DFT results

Within ωB97M-V/SMD//B3LYP-D4 with no outer waters, the aqueous [Ca(NH3)(OH)(H2O)4]⁺ ion (singlet with an octahedral ligand arrangement) is found to have an intrinsic atomic orbital charge on Ca of 1.77 e, an intrinsic atomic orbital charge on the ammonia ligand of 0.04 e, a mean intrinsic atomic orbital charge per water ligand of 0.03 e, an intrinsic atomic orbital charge on the hydroxide ligand of -0.94 e and an intrinsic atomic orbital charge on the most positive H of 0.430 e.

Within DD-RSH-CAM, a Sr-for-Mg substitution in magnesia (remark: a further charge may be stable) is found to have a highest stable charge of 1 e and a lowest stable charge of 0.00 e.

the ionizing electron–Ni(OAc) collision yielding neutral Ni, a rearranged OAc cation and 2 free electrons in the gas phase was studied in B2GP-PLYP-D3(BJ)//ωB97X-D3(BJ) (remark: not checked against measurements), where its thermochemical threshold energy at 0 K equals 11.59 eV.

Within RPBE//rev-vdW-DF2, cyclo-C(CCH)CCHCHCH adsorbed on the Al/Ni-terminated NiAl(110) surface (remark: the same calculation in rev-vdW-DF2 missed its lab check) is found to have a formation energy (against CH4(g) and H2(g)) of 11.13 eV.

Within DFT (PBEsol), La-doped layered hexagonal GaN (8.33% of cation sites, layers held flat) (Ga44La4N48 SQS supercell, one configuration, coherent with wurtzite (0001) at -3% biaxial strain) (remark: not checked against measurements) is found to have a lattice constant a of 3.155 Å and a lattice constant c of 6.034 Å.

Within rev-vdW-DF2, CH2CHCH on Ni-terminated δ-Ni2Si(100), axes b < a < c (remark: this method missed its lab check) is found to have a formation energy (against CH4(g) and H2(g)) of 2.85 eV.

Within ωB97M-V//ωB97X-D3(BJ), the gas-phase dissociation V(SiH3)3⁻ → V(SiH3)2 + SiH3⁻ (remark: not checked against measurements) is found to have a dissociation energy at 0 K of 2.83 eV.

Within DFT (r2SCAN), tetragonal (P42/nmc) HfO2:Ca with Ca at a cation-site fraction of 3.12% and compensating V_O at an O-site fraction of 1.56% (polar-phase (111) in-plane lattice, ε∥ = +1%, this phase in its lowest-energy epitaxial orientation, single quasirandom Hf31CaO63 supercell) (remark: not checked against measurements; the tetragonal cell is distorted, and is tetragonal only on average) is found to have a shortest edge of the pseudocubic cell of 5.071 Å, a middle edge of the pseudocubic cell of 5.105 Å and a longest edge of the pseudocubic cell of 5.190 Å.

Within r²SCAN on r²SCAN+rVV10 geometries, the reaction Si-N + NH3 → Si-NH2 + H-N of one molecule with one Si-N bond in amorphous SiOCN with 11% H (modelled as Si40O40N18C10H14) (at one 1.75 Å bond picked for a low transition state and for a low product, with the attacked Si bonded to 2 O and 2 N, and the leaving N to 3 Si at angles of 125° and 126° to the bond) (remark: not checked against measurements; the glass is a bond-switching model) is found to have an energy of the molecule beside the bond before it reacts (relative to the free gas and the empty glass) of -0.44 eV.

Within r²SCAN+rVV10, the etch step (*Si)SiF3 + HF(g) → *SiH + SiF4(g) (HF breaking the last Si-Si back bond; once the site has reacted with 2 F2) on F/Si0.5Ge0.5(100)-(2×1) at a coverage of one F on each dimer atom (reactant geometry at the Si center: r(Si-F) = 1.56, 1.58, 1.59 Å, r(Si-Si) = 2.34 Å, the 2.34 Å bond dissociates, in-plane cell area 1.22 nm²) (remark: may include the relief of strain in an etched pit; one random arrangement of the alloy; other bonds change too) is found to have a length of the new Si-H bond in the product of 1.47 Å.

Within PBE0-D3(BJ)/SMD//B3LYP-D4, the reaction of the silicon oxynitride model cluster Si(OSiH3)(NH2)2-NHSiH3 with aqueous OH⁻ to break the Si–N bond (associative pathway, 3 additional explicit waters, etchant concentration 1 mol/L) (remark: this method missed its lab check; the change with temperature is unreliable; ωB97M-V's Si-N barriers are far below those from measured etch rates) is found to have a log10 of the Eyring rate per bond in s⁻¹ (80 °C, 1 mol/L of etchant) of 2.7.

A Zn atom (bonded to 4 O at 1.95 to 2.07 Å) in low-density amorphous InGaZnO4 (5.24 g/cm³) (quenched, defect-free, sample ID 1) was studied in LAK on r²SCAN geometries (remark: such values missed their lab check; a learned potential made the glass; the sign means little, as η is near 1), where its quadrupole coupling C_Q of ⁶⁷Zn equals 16.4 MHz.